- Bi₂Sc₃Te in P-3m1: DFT-HSE06 theoretical band-gap energy 0.0 eV
- AlZnCu₂Sc₄ in R-3m: HISS theoretical band-gap energy 0.0 eV
- Zr₄SiGe in P4/nbm, periodic 1/1 multilayer: DFT-HSE06 theoretical band-gap energy 0.0 eV
- RhIrGe₂ in P2₁/c, periodic 2/2 multilayer: DFT-HSE06 theoretical band-gap energy 0.0 eV
- Ni2AlB2 in Cmmm: DFT-PBEsol theoretical band-gap energy 0.0 eV
- SnAuBa in Pnma: DFT-HSE06 theoretical band-gap energy 0.0 eV
- BiHfTe, 2D sheet: N12-SX theoretical band-gap energy 0.0 eV
- NaCl-type indium(III) arsenide: SOGGA theoretical band-gap energy 0.0 eV; vs expt.: InAs (zinc blende, F-43m): band gap 0.36 eV